DFT results

When the Σ11(441)/(-2-25)[1-10] asymmetric tilt GB in fcc Ag is calculated with r2SCAN (remark: not checked against measurements; a lower structure may exist; may depend on the cell's size), the work of separation to the crystal's plain, relaxed faces is 1.69 J/m².
We ran r2SCAN on the Σ83 (735)[11-2] symmetric tilt grain boundary in diamond-cubic Ge (remark: not checked against measurements; may depend on the cell's size) and found that its work of separation to the crystal's plain, relaxed faces is 1.57 J/m².
We ran r2SCAN on the Σ75 (7-51)[11-2] symmetric tilt grain boundary in rock-salt TiN (remark: not checked against measurements) and found that its work of separation to the crystal's plain, relaxed faces is 3.18 J/m² and its work of cleaving the perfect crystal on the boundary's planes is 5.54 J/m².
We ran r2SCAN on the Σ9 (221)[1-10] symmetric tilt grain boundary in bcc Nb (remark: not checked against measurements) and found that its work of separation to the crystal's plain, relaxed faces is 3.70 J/m² and its work of cleaving the perfect crystal on the boundary's planes is 4.95 J/m².
When Σ3 [1-10] asymmetric tilt grain boundary with (55-1)/(117) boundary planes in fcc Au is calculated with r2SCAN (remark: not checked against measurements), the work of separation to the crystal's plain, relaxed faces is 1.88 J/m² and the work of cleaving the perfect crystal on the boundary's planes is 2.11 J/m².
When the Σ7 (312) twin boundary in B20 CoSi is calculated with r2SCAN (remark: not checked against measurements; r2SCAN probably overstates its magnetism), the work of separation to the crystal's plain, relaxed faces is 3.46 J/m².
We ran r2SCAN on the (21-32) twin boundary in WC-type TaN (remark: not checked against measurements) and found that its work of separation to the crystal's plain, relaxed faces is 3.62 J/m² and its work of cleaving the perfect crystal on the boundary's planes is 6.99 J/m².
We ran r2SCAN on the Σ13 (431)[-111] symmetric tilt grain boundary in diamond-cubic C (remark: not checked against measurements) and found that its work of separation to the crystal's plain, relaxed faces is 7.71 J/m² and its work of cleaving the perfect crystal on the boundary's planes is 11.21 J/m².
We ran r2SCAN on the Σ57 (558)[1-10] symmetric tilt grain boundary in bcc Ta (remark: not checked against measurements; may depend on the cell's size) and found that its work of separation to the crystal's plain, relaxed faces is 4.83 J/m².
We ran r2SCAN on the (11-23) twin grain boundary in WC-structure MoP (remark: not checked against measurements) and found that its work of separation to the crystal's plain, relaxed faces is 3.10 J/m² and its work of cleaving the perfect crystal on the boundary's planes is 5.02 J/m².
We ran r2SCAN on the WC(33-61) twin GB (WC prototype) (remark: not checked against measurements) and found that its work of separation to the crystal's plain, relaxed faces is 4.19 J/m² and its work of cleaving the perfect crystal on the boundary's planes is 8.53 J/m².
When the Σ21 (4-21)[11-2] symmetric tilt grain boundary in rock-salt TaC is calculated with r2SCAN (remark: not checked against measurements), the work of separation to the crystal's plain, relaxed faces is 3.38 J/m² and the work of cleaving the perfect crystal on the boundary's planes is 5.98 J/m².
When the Σ3 (55-1)/(117)[1-10] asymmetric tilt grain boundary in rock-salt MgO is calculated with r2SCAN (remark: not checked against measurements), the work of separation to the crystal's plain, relaxed faces is 2.90 J/m² and the work of cleaving the perfect crystal on the boundary's planes is 5.18 J/m².
We ran r2SCAN on the Σ79 (10 7 3)[-111] symmetric tilt grain boundary in bcc W (remark: not checked against measurements) and found that its work of separation to the crystal's plain, relaxed faces is 4.88 J/m² and its work of cleaving the perfect crystal on the boundary's planes is 7.60 J/m².
We ran r2SCAN on the (31-41) twin grain boundary in AlB2-structure TiB2 (remark: not checked against measurements) and found that its work of separation to the crystal's plain, relaxed faces is 4.80 J/m² and its work of cleaving the perfect crystal on the boundary's planes is 8.41 J/m².
We ran r2SCAN on the Σ3 (33-1)_1/(1 1 13)_2 ATGB (rotation axis [1-10]) in diamond-cubic Si (remark: not checked against measurements) and found that its work of separation to the crystal's plain, relaxed faces is 2.80 J/m² and its work of cleaving the perfect crystal on the boundary's planes is 3.61 J/m².
We ran r2SCAN on the Σ7 (21-30)[0001] symmetric tilt grain boundary in hcp Hf (remark: not checked against measurements; may depend on the cell's size) and found that its work of separation to the crystal's plain, relaxed faces is 3.37 J/m².
We ran r2SCAN on Σ3 [1-10] asymmetric tilt grain boundary with (7 7 -11)/(-5 -5 13) boundary planes in fcc Ir (remark: not checked against measurements) and found that its work of separation to the crystal's plain, relaxed faces is 4.69 J/m² and its work of cleaving the perfect crystal on the boundary's planes is 5.97 J/m².
We ran r2SCAN on [1-100](11-25) STGB of hcp Re (remark: not checked against measurements) and found that its work of separation to the crystal's plain, relaxed faces is 5.39 J/m² and its work of cleaving the perfect crystal on the boundary's planes is 7.22 J/m².
When Σ3 [1-10] asymmetric tilt grain boundary with (7 7 -11)/(-5 -5 13) boundary planes in fcc Rh is calculated with r2SCAN (remark: not checked against measurements), the work of separation to the crystal's plain, relaxed faces is 4.04 J/m² and the work of cleaving the perfect crystal on the boundary's planes is 5.20 J/m².
We ran r2SCAN on [1-210](30-31) STGB of hcp Os (remark: not checked against measurements) and found that its work of separation to the crystal's plain, relaxed faces is 5.51 J/m² and its work of cleaving the perfect crystal on the boundary's planes is 7.68 J/m².
We ran r2SCAN on the Σ5 (110)//(7-10) asymmetric [001] tilt boundary in fcc Al (remark: not checked against measurements) and found that its work of separation to the crystal's plain, relaxed faces is 1.54 J/m² and its work of cleaving the perfect crystal on the boundary's planes is 2.24 J/m².
We ran r2SCAN on the Σ7 (111) twist grain boundary in fluorite CoSi2 (remark: not checked against measurements; may include another fault beside the boundary; a lower structure may exist) and found that its work of separation to the crystal's plain, relaxed faces is 2.16 J/m².